Simulation summary

crystal; symmetry; functional; remark; ΔH_mix relative to Cu4Ag3In3Sn2 (R3m) and Cu4Pd3In3Sn2 (R3m) [meV per atom]
Cu8AgPd5In6Sn4; Pm; hybrid DFT (HSE06); doubtful: it includes the strain energy of another functional's geometry; -2.844